Simulation summary

bilayer of MoSSe (S-Mo-Se from the bottom) midway between AbA BcB and AbA CaC stacking, stacking listed bottom to top, anions in uppercase / optB86b-vdW (remark: not checked against measurements) / electrostatic potential step (vacuum above minus below): 1397.9 mV
vdW bilayer with a WSe$_{2}$ lower layer and a MoSSe upper layer (inner Se, central Mo, outer S) stacked AbA CaC, stacking written from the bottom layer up, anion sites capitalized, lattice mismatch fully accommodated by strain / rev-vdW-DF2 (remark: not checked against measurements) / electrostatic potential step (vacuum above minus below): -729.6 mV / interlayer shear mode of rigid layers: 17.0 cm-1 / interlayer breathing mode of rigid layers: 28.9 cm-1
an antiparallel bilayer of WSi2N4 on MoSi2N4 in AbBcBbA BaAcAaB stacking, sites lettered from the bottom, anions in capitals, strained to a common lattice / optB86b-vdW (remark: not checked against measurements) / electrostatic potential step (vacuum above minus below): 1.4 mV / interlayer shear mode of rigid layers: 22.4 cm-1 / interlayer breathing mode of rigid layers: 31.9 cm-1
an antiparallel bilayer of MgCl2 on H-MoTe2 in AbA BaC stacking, sites lettered from the bottom, anions in capitals, strained to a common lattice / optB86b-vdW (remark: not checked against measurements) / electrostatic potential step (vacuum above minus below): 166.3 mV / interlayer shear mode of rigid layers: 16.5 cm-1 / interlayer breathing mode of rigid layers: 34.6 cm-1
bilayer of WSSe (S-W-Se from the bottom) on MoSSe (Se-Mo-S from the bottom) in AbA AbA stacking, stacking written from the bottom layer up, anion sites capitalized, lattice mismatch fully accommodated by strain / rev-vdW-DF2 (remark: not checked against measurements) / electrostatic potential step (vacuum above minus below): -3.2 mV
bilayer of H-MoSTe (S-Mo-Te from the bottom) on WSe2 in AbA AcA stacking, stacking written from the bottom layer up, anion sites capitalized, lattice mismatch fully accommodated by strain / rev-vdW-DF2 (remark: not checked against measurements) / electrostatic potential step (vacuum above minus below): 1370.8 mV
a parallel bilayer of CdBr2 on InSe in AbbA CaB stacking, sites lettered from the bottom, anions in capitals, strained to a common lattice / rev-vdW-DF2 (remark: not checked against measurements) / electrostatic potential step (vacuum above minus below): 74.8 mV / interlayer shear mode of rigid layers: 13.1 cm-1 / interlayer breathing mode of rigid layers: 24.1 cm-1
bilayer of α-In2Se3-type Ga2S3 (fourfold side down) midway between AbBcA BaAcB and AbBcA CbBaC stacking, stacking listed bottom to top, anions in uppercase / HSE06-D3(BJ) on r2SCAN+rVV10 geometries (remark: not checked against measurements) / electrostatic potential step (vacuum above minus below): -3310.0 mV
WSe$_{2}$/H-WSTe heterobilayer (AbA CbC stacking, Janus layer S–W–Te, all listed bottom to top), stacking written from the bottom layer up, anion sites capitalized, lattice mismatch fully accommodated by strain / HSE06-D3(BJ) on r2SCAN+rVV10 geometries (remark: not checked against measurements) / electrostatic potential step (vacuum above minus below): 1455.5 mV
bilayer of PtSSe (S-Pt-Se from the bottom) on H-MoTe2 in AbA BcA stacking, stacking written from the bottom layer up, anion sites capitalized, lattice mismatch fully accommodated by strain / rev-vdW-DF2 (remark: not checked against measurements) / electrostatic potential step (vacuum above minus below): 161.5 mV / interlayer shear mode of rigid layers: 21.3 cm-1 / interlayer breathing mode of rigid layers: 28.1 cm-1
an antiparallel bilayer of MoSe2 on WSe2 in AbA AcA stacking, sites lettered from the bottom, anions in capitals, strained to a common lattice / rev-vdW-DF2 (remark: not checked against measurements) / electrostatic potential step (vacuum above minus below): -20.2 mV
two-layer HfS$_{2}$ with antiparallel alignment and atomic planes ordered AbC AcB from bottom to top, with -4% biaxial strain applied, stacking notation starts at the bottom, capitals mark anions / HSE06-D3(BJ) on r2SCAN+rVV10 geometries (remark: not checked against measurements) / electrostatic potential step (vacuum above minus below): 53.0 mV